First-principles data

C16H32N6NiO14 (space group P-1, #2)
functional: r2SCAN+rVV10 shifted to the HSE06 gap
refractive index at 589 nm (at 24° from a): 1.52
refractive index at 589 nm (at 26° from c): 1.78
refractive index at 589 nm (at 51° from b): 1.80

GeP3 (space group R-3m, #166)
functional: DFT (r2SCAN)
permittivity at 633 nm (ε1): 11
permittivity at 633 nm (ε2): 9.5

Ti2TaPb (space group P4/mmm, #123)
functional: DFT (r2SCAN)
resistivity times mean free path along worst axis: 15.3 ×10⁻¹⁶ Ω m²

AgZn6Al2 (space group C2/m)
functional: DFT (r2SCAN)
nearest neighbours (Zn–Zn): 2.52 Å
nearest neighbours (Zn–Al): 2.61 Å
nearest neighbours (Ag–Zn): 2.64 Å

AgAlGe2O6 (space group C2/c)
functional: DFT (r2SCAN)
mean Bader charge (Ag): 0.68 e
mean Bader charge (Al): 2.58 e
mean Bader charge (Ge): 2.55 e
mean Bader charge (O): -1.40 e

NaCdIrCl6 (space group P-31c, #163)
functional: r2SCAN+rVV10
formation energy: -1.28 eV/atom

PuRhIrGe2 (space group I-4m2)
functional: DFT (r2SCAN)
nearest neighbours (Ir–Ge): 2.45 Å
nearest neighbours (Rh–Ge): 2.45 Å
nearest neighbours (Pu–Ge): 3.20 Å

KTlBe2F8 (space group C2/m, #12)
functional: DFT (r2SCAN)
computed band gap: 3.69 eV